Simulation summary

Q: What does r2SCAN give for tetragonal ScZr2Sb2 (P4/mbm)?
A: The absorptive part of the interband relative permittivity at 3 eV is 13 and the absorptive part of the interband relative permittivity at 5 eV is 11.

Q: What does r2SCAN give for tetragonal Zr2CuZn (P4/mmm)?
A: The absorptive part of the interband relative permittivity at 3 eV is 13 and the absorptive part of the interband relative permittivity at 5 eV is 8.6.

Task: estimate the r2SCAN result for orthorhombic CaAg2In3 (Immm).
Answer: absorptive part of the interband relative permittivity at 0.5 eV 80, absorptive part of the interband relative permittivity at 0.75 eV 52, absorptive part of the interband relative permittivity at 1 eV 46, absorptive part of the interband relative permittivity at 1.25 eV 53, absorptive part of the interband relative permittivity at 1.5 eV 37 and absorptive part of the interband relative permittivity at 2 eV 18

Task: estimate the r2SCAN result for hexagonal TiTaGaN (P-6m2).
Answer: absorptive part of the interband relative permittivity at 0.5 eV 24, absorptive part of the interband relative permittivity at 0.75 eV 46, absorptive part of the interband relative permittivity at 1 eV 39, absorptive part of the interband relative permittivity at 1.25 eV 30, absorptive part of the interband relative permittivity at 1.5 eV 18 and absorptive part of the interband relative permittivity at 2 eV 18

Q: What does r2SCAN give for rhombohedral Mg12Pd6Ga (R-3)?
A: The absorptive part of the interband relative permittivity at 0.5 eV is 145, the absorptive part of the interband relative permittivity at 0.75 eV is 66, the absorptive part of the interband relative permittivity at 1 eV is 38, the absorptive part of the interband relative permittivity at 1.25 eV is 23, the absorptive part of the interband relative permittivity at 1.5 eV is 15 and the absorptive part of the interband relative permittivity at 2 eV is 11.

Task: estimate the r2SCAN result for AgIn2Ga2 (P4/mbm).
Answer: absorptive part of the interband relative permittivity at 3 eV 7.1 and absorptive part of the interband relative permittivity at 5 eV 2.2

Q: What does r2SCAN give for tetragonal Hf2Pd2In (P4/mbm)?
A: The absorptive part of the interband relative permittivity at 3 eV is 14 and the absorptive part of the interband relative permittivity at 5 eV is 10.

Task: estimate the r2SCAN result for cubic Sr3Pd6In2 (Im-3m).
Answer: absorptive part of the interband relative permittivity at 3 eV 9.4 and absorptive part of the interband relative permittivity at 5 eV 3.2

Task: estimate the r2SCAN result for orthorhombic Mg5Ga3 (Cmmm).
Answer: absorptive part of the interband relative permittivity at 3 eV 9.1 and absorptive part of the interband relative permittivity at 5 eV 1.5

Task: estimate the r2SCAN result for Sc2Mg2Ag3Zn (P-4m2).
Answer: absorptive part of the interband relative permittivity at 3 eV 9.2 and absorptive part of the interband relative permittivity at 5 eV 9.1

Task: estimate the r2SCAN result for rhombohedral SrPdSn2 (R-3m).
Answer: absorptive part of the interband relative permittivity at 0.5 eV 11, absorptive part of the interband relative permittivity at 0.75 eV 8.6, absorptive part of the interband relative permittivity at 1 eV 8.5, absorptive part of the interband relative permittivity at 1.25 eV 17, absorptive part of the interband relative permittivity at 1.5 eV 18 and absorptive part of the interband relative permittivity at 2 eV 14

Q: What does r2SCAN give for Sr2Pt5Si3 (Ibam)?
A: The absorptive part of the interband relative permittivity at 0.5 eV is 78, the absorptive part of the interband relative permittivity at 0.75 eV is 54, the absorptive part of the interband relative permittivity at 1 eV is 40, the absorptive part of the interband relative permittivity at 1.25 eV is 32, the absorptive part of the interband relative permittivity at 1.5 eV is 24 and the absorptive part of the interband relative permittivity at 2 eV is 14.

Task: estimate the r2SCAN result for orthorhombic Ca3Pd4Zn4 (Immm).
Answer: absorptive part of the interband relative permittivity at 3 eV 6.2 and absorptive part of the interband relative permittivity at 5 eV 4.1

Task: estimate the r2SCAN result for hexagonal La3Pd5 (P-62m).
Answer: absorptive part of the interband relative permittivity at 3 eV 13 and absorptive part of the interband relative permittivity at 5 eV 8.8

Task: estimate the r2SCAN result for tetragonal PtCu4Au3 (I4/mmm).
Answer: absorptive part of the interband relative permittivity at 0.5 eV 25, absorptive part of the interband relative permittivity at 0.75 eV 29, absorptive part of the interband relative permittivity at 1 eV 26, absorptive part of the interband relative permittivity at 1.25 eV 24, absorptive part of the interband relative permittivity at 1.5 eV 20 and absorptive part of the interband relative permittivity at 2 eV 13

Q: What does r2SCAN give for Mg4MnTa3N8 (R-3m)?
A: The absorptive part of the interband relative permittivity at 3 eV is 3.6 and the absorptive part of the interband relative permittivity at 5 eV is 3.4.

Q: What does r2SCAN give for orthorhombic Sc2Zn2Al (Immm)?
A: The absorptive part of the interband relative permittivity at 0.5 eV is 64, the absorptive part of the interband relative permittivity at 0.75 eV is 58, the absorptive part of the interband relative permittivity at 1 eV is 38, the absorptive part of the interband relative permittivity at 1.25 eV is 25, the absorptive part of the interband relative permittivity at 1.5 eV is 19 and the absorptive part of the interband relative permittivity at 2 eV is 12.

Q: What does r2SCAN give for tetragonal ScCo8 (I4/mmm)?
A: The absorptive part of the interband relative permittivity at 0.5 eV is 86, the absorptive part of the interband relative permittivity at 0.75 eV is 71, the absorptive part of the interband relative permittivity at 1 eV is 56, the absorptive part of the interband relative permittivity at 1.25 eV is 44, the absorptive part of the interband relative permittivity at 1.5 eV is 34 and the absorptive part of the interband relative permittivity at 2 eV is 23.

Q: What does r2SCAN give for rhombohedral RuPt (R-3m)?
A: The absorptive part of the interband relative permittivity at 0.5 eV is 171, the absorptive part of the interband relative permittivity at 0.75 eV is 108, the absorptive part of the interband relative permittivity at 1 eV is 63, the absorptive part of the interband relative permittivity at 1.25 eV is 62, the absorptive part of the interband relative permittivity at 1.5 eV is 74 and the absorptive part of the interband relative permittivity at 2 eV is 33.

Task: estimate the r2SCAN result for tetragonal Sc6C2Bi3 (I4/mmm).
Answer: absorptive part of the interband relative permittivity at 0.5 eV 30, absorptive part of the interband relative permittivity at 0.75 eV 19, absorptive part of the interband relative permittivity at 1 eV 10, absorptive part of the interband relative permittivity at 1.25 eV 10, absorptive part of the interband relative permittivity at 1.5 eV 8.3 and absorptive part of the interband relative permittivity at 2 eV 11

Q: What does r2SCAN give for tetragonal LaAl8 (I4/mmm)?
A: The absorptive part of the interband relative permittivity at 0.5 eV is 161, the absorptive part of the interband relative permittivity at 0.75 eV is 80, the absorptive part of the interband relative permittivity at 1 eV is 82, the absorptive part of the interband relative permittivity at 1.25 eV is 65, the absorptive part of the interband relative permittivity at 1.5 eV is 52 and the absorptive part of the interband relative permittivity at 2 eV is 29.

Q: What does r2SCAN give for Y2Au3Ga4Al (P-4m2)?
A: The absorptive part of the interband relative permittivity at 3 eV is 15 and the absorptive part of the interband relative permittivity at 5 eV is 7.0.

Q: What does r2SCAN give for rhombohedral BaMg2Au4Zn (R-3m)?
A: The absorptive part of the interband relative permittivity at 3 eV is 6.4 and the absorptive part of the interband relative permittivity at 5 eV is 4.1.

Task: estimate the r2SCAN result for Cr2AlC (R3m).
Answer: absorptive part of the interband relative permittivity at 3 eV 16 and absorptive part of the interband relative permittivity at 5 eV 14

Task: estimate the r2SCAN result for cubic YMgCuIn (F-43m).
Answer: absorptive part of the interband relative permittivity at 3 eV 19 and absorptive part of the interband relative permittivity at 5 eV 7.5

Task: estimate the r2SCAN result for hexagonal Ta3AlB8 (P6/mmm).
Answer: absorptive part of the interband relative permittivity at 0.5 eV 74, absorptive part of the interband relative permittivity at 0.75 eV 48, absorptive part of the interband relative permittivity at 1 eV 35, absorptive part of the interband relative permittivity at 1.25 eV 26, absorptive part of the interband relative permittivity at 1.5 eV 30 and absorptive part of the interband relative permittivity at 2 eV 22

Q: What does r2SCAN+rVV10 give for SrAg2BiSb (P4/nmm)?
A: The absorptive part of the interband relative permittivity at 3 eV is 17 and the absorptive part of the interband relative permittivity at 5 eV is 6.0.

Task: estimate the r2SCAN result for orthorhombic Pd2PtBi (Pmma).
Answer: absorptive part of the interband relative permittivity at 3 eV 14 and absorptive part of the interband relative permittivity at 5 eV 7.6

Q: What does r2SCAN give for orthorhombic HfZrP (Pnma)?
A: The absorptive part of the interband relative permittivity at 3 eV is 13 and the absorptive part of the interband relative permittivity at 5 eV is 9.6.

Task: estimate the r2SCAN result for monoclinic Sc6AuP2Se3 (C2/m).
Answer: absorptive part of the interband relative permittivity at 3 eV 7.0 and absorptive part of the interband relative permittivity at 5 eV 8.8

Task: estimate the r2SCAN result for SrCuGa2Al (I-4m2).
Answer: absorptive part of the interband relative permittivity at 3 eV 13 and absorptive part of the interband relative permittivity at 5 eV 6.2

Task: estimate the r2SCAN result for hexagonal YSc2Al6 (P6/mmm).
Answer: absorptive part of the interband relative permittivity at 3 eV 20 and absorptive part of the interband relative permittivity at 5 eV 7.5